{"compound": "the reaction MoF* → Mo* + F* on Mo(321) precovered with 5.4 F per nm²", "system": "1.11 nm² cell", "method": "RPBE//rev-vdW-DF2", "remark": "the layer rearranges into a higher form than its reference, and a lower one may exist", "forward activation barrier from the adsorbed reactant [eV]": 0.86}
{"compound": "elementary step CCHCHCCHC* → CCHCHC* + CHC* on Ru(0001) at an O precoverage of 9.8 nm⁻²", "system": "in-plane cell area 1.02 nm²", "method": "RPBE//rev-vdW-DF2", "remark": "the layer rearranges into a higher form than its reference, and a lower one may exist; the barrier may be too low, as DFT didn't follow the whole path", "forward activation barrier from the adsorbed reactant [eV]": 1.69, "reverse barrier referenced to the products adsorbed separately [eV]": 1.36, "ΔETS relative to the clean surface (gas-phase reference for both) [eV]": 3.13}